Computed values

Within LAK on r2SCAN geometries, an O atom (bonded to 2 In and 1 Zn; to 2 In and 2 Zn without the defect; 2.23 Å from the defect) at an O vacancy (charge +2; the missing O was bonded to 2 In and 2 Zn; nearest metals Zn at 1.8 Å, Zn at 2.4 Å, In at 2.6 Å, Zn at 2.6 Å and In at 2.7 Å) in indium zinc oxide (amorphous, 1 In per 3 Zn) (remark: such values missed their lab check; a learned potential made the glass) is found to have a ¹⁷O quadrupole coupling constant (C_Q) of 3.85 MHz.